Simulation summary

crystal; space group; system; functional; remark; electron effective mass [electron masses]; expt.
Ge₄Se₃Te; Pm, No. 6; +1.6% [010] uniaxial strain, lateral dimensions fixed; rev-vdW-DF2; doubtful; 0.21; -
C6H6N2O2; Pna21; -; GLLB-SC; -; 3.96; -
HgS₂Zn; P3m1, No. 156; pressurized to 2 GPa; r2SCAN meta-GGA; -; 0.11; -
C₂Cl₄N₃P; Cmcm, No. 63; pressurized to 2 GPa; r²SCAN+D3(BJ); doubtful; 3.05; -
Br₆GePb₂; R3̄m, No. 166; -; DFT-LDA; -; 0.47; -
Rb4In4As3P; P1; on the lattice of K4In4As3P; r2SCAN meta-GGA; doubtful; 0.37; -
β-beryllium oxide; -; -3% [100] uniaxial strain, lateral dimensions fixed; HSE06 hybrid DFT; -; 0.59; -
Ca₃O₆S; R3̄, No. 148; -; TASK; -; 0.89; -
selenium trioxide (SeO₃); Cmcm, No. 63; pressurized to 2 GPa; DFT-LDA; doubtful: it relaxed to a cell whose proportions differ from the given one's by over 8%; 0.52; -
pyrite platinum pernitride; -; +1% [001] uniaxial strain; r2SCAN meta-GGA; -; 0.55; -
wurtzite BP; P63mc; -; HSE06 hybrid DFT; -; 0.33; BP (zincblende, F-43m): electron mass 0.67 m_e (300 K)
CuAsN2; I-42d; on the lattice of CuPN2; DFT (PBEsol); -; 0.21; -
F₆GeTe; R3̄, No. 148; pressurized to 5 GPa; r2SCAN meta-GGA; -; 0.83; -
CaCu₃InS₄; Ama2, No. 40; -; r2SCAN meta-GGA; -; 0.24; -
Pb₅S₃SnTe₃; P3m1, No. 156; +2.4% [0001] uniaxial strain; GLLB-SC; -; 0.20; -
BF₁₅O₃Te₃; P6₃/m, No. 176; under biaxial strain of +3% in the (0001) plane; rVV10; -; 1.25; -
Nb9AsO25; P4/n; -1.5% uniaxial strain along [110]; DFT (PBEsol); -; 0.93; -
double perovskite BYNO; -; -; DFT-LDA; doubtful; 0.63; -
Na₂Se₂Sr; P3̄m1, No. 164; under biaxial strain of -1% in the (112̄0) plane; r2SCAN meta-GGA; -; 0.25; -
H₆Rb₂Si; Fm3̄m, No. 225; under biaxial strain of -1% in the (111) plane; mTASK; -; 0.49; -
AlBaGeH; P3m1, No. 156; +1% [0001] uniaxial strain; DFT (PBEsol); -; 0.25; -
ICl3; P-1; at 1.5 GPa; rev-vdW-DF2; -; 0.48; -
C₆H₅IN₂; P1̄, No. 2; -; HSE06+D3(BJ); doubtful; 4.00; -
K₂O₄PTl; Imm2, No. 44; under biaxial strain of +0.75% in the (001) plane; DFT (PBEsol); doubtful; 0.96; -
NaBaZnSb; F-43m; on the lattice of NaBaHgSb; r2SCAN meta-GGA; -; 0.22; -
dibarium trisilicate (Ba₂Si₃O₈); P2₁, No. 4; under biaxial strain of +1.5% in the (001) plane; r2SCAN meta-GGA; -; 0.47; -
lithium zinc arsenide (LiZnAs); P6₃mc, No. 186; -; DFT (PBEsol); -; 0.15; -
Sr3PbS4; P4/mmm; -; r2SCAN meta-GGA; -; 0.23; -
AgO₇S₂Ta; Cmcm, No. 63; under biaxial strain of +0.8% in the (100) plane; r²SCAN+D3(BJ); doubtful; 2.15; -
Pt₃S₈Sn; C2/m, No. 12; -; DFT-LDA; -; 0.40; -
BiGeNaTe₃; P3m1, No. 156; +2% [0001] uniaxial strain, lateral dimensions fixed; r2SCAN meta-GGA; -; 0.19; -
PbGeAs2O8; C2/m; -; r2SCAN meta-GGA; -; 0.51; -